Task: estimate the DFT (r2SCAN) result for MoLa2C2 (space group P42/mnm, no. 136).
Answer: principal EFG component Vzz at the La site -18.0 ×10²¹ V/m², η of the EFG at La 0.52, La quadrupolar coupling constant CQ (absolute value) 89.7 MHz, position of the highest-frequency peak in the lanthanum NQR spectrum 18.7 MHz, principal EFG component Vzz at the Mo site -8.56 ×10²¹ V/m² and η of the EFG at Mo 0.71

Q: What does r2SCAN+rVV10 give for La2TeI2 (space group R-3m, no. 166)?
A: The principal EFG component Vzz at the La site is -0.58 ×10²¹ V/m², the η of the EFG at La is 0.00, the La quadrupolar coupling constant CQ (absolute value) is 2.87 MHz, the position of the highest-frequency peak in the lanthanum NQR spectrum is 0.615 MHz, the principal EFG component Vzz at the Te site is 2.35 ×10²¹ V/m² and the η of the EFG at Te is 0.00.

Q: What does r2SCAN+rVV10 give for C7H8ClCuN3O2 (space group P-1)?
A: The principal EFG component Vzz at the Cu site is -9.12 ×10²¹ V/m², the η of the EFG at Cu is 0.13, the Cu quadrupolar coupling constant CQ (absolute value) is 48.5 MHz, the position of the highest-frequency peak in the copper NQR spectrum is 24.3 MHz, the principal EFG component Vzz at the Cl site is 9.86 ×10²¹ V/m² and the η of the EFG at Cl is 0.75.

Q: What does DFT (r2SCAN) give for Ga2RuCoY (space group I-4m2, no. 119)?
A: The principal EFG component Vzz at the Ru site is 6.84 ×10²¹ V/m², the η of the EFG at Ru is 0.00, the Ru quadrupolar coupling constant CQ (absolute value) is 76.1 MHz, the position of the highest-frequency peak in the ruthenium NQR spectrum is 22.8 MHz, the principal EFG component Vzz at the Ga site is 5.34 ×10²¹ V/m² and the η of the EFG at Ga is 0.94.

Q: What does DFT (r2SCAN) give for Sn2AuHf6 (space group P-62m, no. 189)?
A: The principal EFG component Vzz at the Sn site is 10.7 ×10²¹ V/m² and the η of the EFG at Sn is 0.00.

Task: estimate the DFT (r2SCAN) result for Cr2ScBi3O12 (space group C2/c, no. 15).
Answer: principal EFG component Vzz at the Sc site -4.38 ×10²¹ V/m², η of the EFG at Sc 0.18, Sc quadrupolar coupling constant CQ (absolute value) 23.3 MHz, position of the highest-frequency peak in the scandium NQR spectrum 4.98 MHz, principal EFG component Vzz at the Cr site 1.84 ×10²¹ V/m² and η of the EFG at Cr 0.87

Q: What does r2SCAN+U give for GaFeAg2O4 (space group P-3m1, no. 164)?
A: The principal EFG component Vzz at the Ag site is -17.8 ×10²¹ V/m², the η of the EFG at Ag is 0.00, the principal EFG component Vzz at the Fe site is 2.96 ×10²¹ V/m², the η of the EFG at Fe is 0.03, the principal EFG component Vzz at the Ga site is 3.47 ×10²¹ V/m² and the η of the EFG at Ga is 0.02.

Q: What does DFT (r2SCAN) give for Fe3Nb2Ge (space group R-3m, no. 166)?
A: The principal EFG component Vzz at the Nb site is -3.59 ×10²¹ V/m², the η of the EFG at Nb is 0.00, the Nb quadrupolar coupling constant CQ (absolute value) is 27.8 MHz, the position of the highest-frequency peak in the niobium NQR spectrum is 4.63 MHz, the principal EFG component Vzz at the Fe site is -4.40 ×10²¹ V/m² and the η of the EFG at Fe is 0.73.

Q: What does r2SCAN+U give for SrCu2GaF8 (space group P-1)?
A: The principal EFG component Vzz at the Sr site is 9.69 ×10²¹ V/m², the η of the EFG at Sr is 0.56, the Sr quadrupolar coupling constant CQ (absolute value) is 71.4 MHz, the position of the highest-frequency peak in the strontium NQR spectrum is 11.6 MHz, the principal EFG component Vzz at the Cu site is 5.67 ×10²¹ V/m² and the η of the EFG at Cu is 0.83.

Q: What does DFT (r2SCAN) give for ZrPS (space group P4/nmm, no. 129)?
A: The principal EFG component Vzz at the Zr site is -1.42 ×10²¹ V/m², the η of the EFG at Zr is 0.00, the Zr quadrupolar coupling constant CQ (absolute value) is 6.05 MHz, the position of the highest-frequency peak in the zirconium NQR spectrum is 1.82 MHz, the principal EFG component Vzz at the P site is -8.17 ×10²¹ V/m² and the η of the EFG at P is 0.00.

Task: estimate the DFT (r2SCAN) result for IrHf2Ge (space group P21/m, no. 11).
Answer: principal EFG component Vzz at the Ge site -4.11 ×10²¹ V/m², η of the EFG at Ge 0.93, Ge quadrupolar coupling constant CQ (absolute value) 19.5 MHz and position of the highest-frequency peak in the germanium NQR spectrum 3.00 MHz

Task: estimate the DFT (r2SCAN) result for La2Pd4GaAl3 (space group P-4m2).
Answer: principal EFG component Vzz at the La site 3.84 ×10²¹ V/m², η of the EFG at La 0.26, La quadrupolar coupling constant CQ (absolute value) 19.1 MHz, position of the highest-frequency peak in the lanthanum NQR spectrum 4.07 MHz, principal EFG component Vzz at the Ga site -0.70 ×10²¹ V/m² and η of the EFG at Ga 0.00

Q: What does r2SCAN+rVV10 give for In2Cs3P3 (space group P21/m, no. 11)?
A: The principal EFG component Vzz at the In site is -10.6 ×10²¹ V/m², the η of the EFG at In is 0.75, the In quadrupolar coupling constant CQ (absolute value) is 198 MHz and the position of the highest-frequency peak in the indium NQR spectrum is 31.5 MHz.

Task: estimate the r2SCAN+rVV10 result for Tl3ScPu2Se6 (space group C2/m).
Answer: principal EFG component Vzz at the Sc site 0.45 ×10²¹ V/m², η of the EFG at Sc 0.15, Sc quadrupolar coupling constant CQ (absolute value) 2.37 MHz and position of the highest-frequency peak in the scandium NQR spectrum 0.507 MHz

Q: What does DFT (r2SCAN) give for Ni2MgSi2 (space group I4/mmm, no. 139)?
A: The principal EFG component Vzz at the Mg site is -0.09 ×10²¹ V/m², the η of the EFG at Mg is 0.00, the Mg quadrupolar coupling constant CQ (absolute value) is 0.445 MHz, the position of the highest-frequency peak in the magnesium NQR spectrum is 0.133 MHz, the principal EFG component Vzz at the Ni site is -0.08 ×10²¹ V/m² and the η of the EFG at Ni is 0.00.

Task: estimate the DFT (r2SCAN) result for ScTl2RbF6 (space group P21/c, no. 14).
Answer: principal EFG component Vzz at the Rb site -5.77 ×10²¹ V/m², η of the EFG at Rb 0.24, Rb quadrupolar coupling constant CQ (absolute value) 18.6 MHz, position of the highest-frequency peak in the rubidium NQR spectrum 9.41 MHz, principal EFG component Vzz at the Tl site 3.04 ×10²¹ V/m² and η of the EFG at Tl 0.81